bare Mo(110) surface, reaction Al(iBu)3 → C12H26Al* + H* (by C-H scission; Al(iBu)3 = triisobutylaluminium), 1.54 nm² cell / optB88-vdW//r2SCAN+rVV10 (remark: not checked against measurements) / reaction energy with the products still adsorbed and the surface annealed, referenced to the separated reactants: -2.85 eV
the reaction Ni(CH3CH(CH2)CH3)Cl* → NiCl* + CH3CH(CH2)CH3* on Al/Ni-terminated NiAl(110) / optB88-vdW//rev-vdW-DF2 (remark: this method puts whole depositions too far uphill) / ΔE_r (each adsorbed species calculated separately): 0.47 eV
surface reaction CH2OH* → HCHO* + H* on the Al-terminated γ-TiAl(110) surface / r2SCAN+rVV10//rev-vdW-DF2 (remark: not checked against measurements; the slab's lower magnetic state isn't used) / ΔE_r (each adsorbed species calculated separately): -1.46 eV
the reaction NH3* + I* → NH2* + HI* on Rh(111) / rev-vdW-DF2 (remark: not checked against measurements) / ΔE_r (each adsorbed species calculated separately): 2.16 eV
reaction Ru(acac)2* + H* → Ru(acac)* + Hacac* on Al-terminated RuAl(100), Hacac: acetylacetone (enol), acac: acetylacetonate / rev-vdW-DF2 (remark: this method puts whole depositions too far uphill) / ΔE_r (each adsorbed species calculated separately): 0.48 eV
β-Si3N4(10-10) (NH2: 4.5 nm⁻², NH: 4.5 nm⁻²), etch step (*N)3Si(NH2) + HF(g) + HF(g) → (*N)2SiF(NH2) + *NH + HF(g) (HF breaking the Si-N back bond, with a second HF as the proton's relay), 1.32 nm² cell / HSE06-D3(BJ)//r2SCAN+rVV10 with a CCSD(T) cluster correction (remark: not checked against measurements) / net energy change from isolated reactants to isolated products: -0.32 eV / reaction energy before product desorption (relative to isolated reactants): -1.20 eV
the reaction NH3* + I* → NH2* + HI* on Ni/Si-terminated NiSi(111) / rev-vdW-DF2 (remark: not checked against measurements) / ΔE_r (each adsorbed species calculated separately): 1.41 eV
reaction Ti(N(CH3)2)2Cl2* → Ti(N(CH3)2)Cl2* + N(CH3)2* on Si-terminated C54-TiSi2(111) / optB88-vdW//rev-vdW-DF2 (remark: this method puts whole depositions too far uphill) / ΔE_r (each adsorbed species calculated separately): 0.04 eV